formula & symmetry & theory & width of hyperbolic range [eV] & mean interband ε2 from 800 to 2500 nm \\
\hline
MgAu$_{6}$Al$_{5}$ & Cmmm & r²SCAN & 0.00 & 52 \\